MgAl₂O₄ in Cmm2, orthorhombic by HSE -> heat of formation -3.1 eV/atom [measured: MgAl2O4 (spinel, Fd-3m): formation enthalpy = -2299.1 kJ/mol (298.15 K, about 15% inversion)]
TlIn₇N₈ in P3m1, trigonal by r²SCAN+rVV10 -> heat of formation 0.0 eV/atom